{"formula": "Gd3CuO6 (gadolinium copper oxide)", "sg": "No. 2", "case": "gap: HSE06, wavelength: 589, thickness: 30", "xc": "r2SCAN+U with independent particles and HSE06's gap", "spread in the absorption edge across light polarizations [eV]": 0.08, "α(589 nm) [per μm]": 0.00, "photovoltaic efficiency limit for an absorber thickness of 30 nm [%]": 5.7, "ε_∞ (IPA)": 5.13}
{"formula": "CrSi2-type niobium digermanide", "xc": "r²SCAN", "spectral width of the hyperbolic region [eV]": 0.00, "chroma": 1, "lightness L*": 80.5, "CIE a*": 1, "b* (yellowness/blueness)": 1, "minimum ħω_p over polarizations [eV]": 3.25}
{"formula": "K2MoF5 (potassium molybdenum fluoride)", "sg": "No. 15", "xc": "HSE06 with independent particles", "HSE06 Abbe number": 71.1, "HSE06 high-frequency dielectric constant in the independent-particle approximation": 2.09, "HSE06 absorption coefficient at 193 nm [per μm]": 1.67}
{"formula": "ZnSnBi2 intermetallic", "sg": "No. 122", "xc": "r2SCAN+rVV10", "spectral width of the hyperbolic region [eV]": 0.00, "chroma": 3, "lightness L*": 70, "CIE a*": -2, "b* (yellowness/blueness)": -2, "solar absorptance of a flat surface [%]": 54}
{"formula": "BeSiAsP", "sg": "Cc", "xc": "perturbation theory (r2SCAN)", "ε_∞ (AMSET input)": 9.2}
{"formula": "Al2PSb", "sg": "No. 122", "xc": "r2SCAN+rVV10", "cell volume per atom [Å3/atom]": 24.4}
{"formula": "BiSc3Se2 (bismuth scandium selenide)", "sg": "No. 15", "xc": "r²SCAN", "bulk modulus B_0 [GPa]": 76}
{"formula": "Pr2BiO2 (praseodymium bismuth oxide)", "sg": "No. 139", "xc": "Meep, on r2SCAN", "ER of the wire-grid polarizer (WGP) at 365 nm [dB]": 11.8, "wire-grid transmittance T at λ = 365 nm [%]": 78}
{"formula": "Sc2MoO6 (scandium molybdenum oxide)", "sg": "No. 136", "case": "temperature: 300", "xc": "HSE06", "lattice thermal conductivity along the c axis at 300 K (BTE, HSE06) [W m-1 K-1]": 5.09}
{"formula": "MgCuZn", "sg": "Imma", "xc": "r²SCAN", "cell volume per atom [Å3/atom]": 14.8}
{"formula": "CuGa5Se4S4", "sg": "P-42m", "xc": "DD-r2SCANH with spin-orbit coupling", "calculated band gap E_g [eV]": 1.80, "lab value": "CuGa5Se4S4 (phase not stated): band gap = 1.6 eV (film, spray-pyrolysed)"}
{"formula": "AsBi3Se3", "sg": "No. 160", "xc": "HSE06", "calculated band gap E_g [eV]": 0.05}